gamma′-Fe4C, ferromagnetically ordered; DFT-PBE; lattice parameter a: 3.780 Å; crystal density: 7.238 g/cm3; average distance from each atom to its closest neighbor: 2.046 Å